DFT results

| crystal | space group | functional | remark | heat of formation [eV per atom] |
|---|---|---|---|---|
| Mo2V2S3Te5 | #156 | rVV10 | - | -0.45 |
| LiCd2AlSe4 | #82 | HSE06 | - | -1.00 |
| MnCoPtNi | #47 | vdW-DF2 | doubtful: it includes the strain energy of another functional's geometry | -0.01 |
| BaAg2PbSi | #107 | r²SCAN-L | - | -0.24 |
| LiFePb2O6 | #87 | PBEsol | - | -1.21 |
| Fe2CoB2 | #127 | HSE06 | doubtful: it includes the strain energy of another functional's geometry | -0.16 |
| Sc3Ir2Mg3 | P-62m | r2SCAN | - | -0.55 |
| HfZrO4 (HZO) | #65 | RPA@r²SCAN | - | -3.68 |
| SiGe | #119 | PBEsol | - | 0.22 |
| Al2SbBi | #166 | rSCAN | doubtful: it includes the strain energy of another functional's geometry | 0.12 |
| Ir2ZnGa | Fm-3m | TM | - | -0.40 |
| Fe2Pt7 | #189 | r2SCAN | - | -0.19 |
| CoNi3SiGe | #187 | r2SCAN | - | -0.28 |
| ZrCd2Sb | #119 | PBEsol | - | -0.22 |
| Zr6AlSi | #187 | vdW-DF3-opt2 | doubtful: it includes the strain energy of another functional's geometry | -0.34 |
| AgBGeSe4 | #82 | r2SCAN | - | -0.23 |